Calculated properties

C (Fd-3m), interstitial B at the 30° Shockley partial, Burgers vector 1/6⟨112⟩, line along ⟨110⟩, glide plane (111), core structure: glide set, with its core atoms paired along the line, one defect per 10.1 Å of line by r²SCAN -> nearest-neighbor distance of B at the dislocation core, charge state 0 1.59 Å, net atomic charge of B at the dislocation core from Löwdin population analysis, charge state 0 0.02 e, separation between the most favourable binding site and the centre of the dislocation core in charge state 0 1.7 Å, excess Voronoi volume of its most stable site in the clean dislocation core, for charge state 0 5.8 %